Crystal, Case, Theory, Remark, "Core-level N 1s binding energy (from the vacuum level of the adsorbate-free surface, calibrated to one measured line) [eV]", Core-level N 1s binding-energy shift (relative to the substrate's own line) [eV]
β-Si3N4(0001) with 6.0 NH2 and 6.0 NH per nm², "N atom (in Cl3H5HfN3Ti; bonded to H, Ti and Hf) of the adsorbed product of the step Hf-N-H* + TiCl4 → Hf-N-TiCl3* + HCl (earlier: HfCl4 binds at N-H and loses Cl as HCl, then NH3 replaces the grafted group's Cl with NH2, releasing HCl (three times)), coverage 0.67 per nm²", HSE06 ΔSCF on r2SCAN+rVV10 geometries, "its lab check passed, but had no case like this; the product may have lower forms", 400.07, -0.36